Simulation summary

When a W adatom on Re(0001) is calculated with r2SCAN+rVV10, the shortest distance to an Re atom at the transition state of the lowest-barrier hop is 2.35 Å, the perpendicular height at the transition state for the most favourable hop, referenced to the clean surface's highest atom is 1.81 Å, the Bader charge at the transition state for the most favourable hop is 0.14 e and the magnitude of the adatom's Hirshfeld spin moment at the transition state of the lowest-barrier hop is 0.00 Bohr magnetons.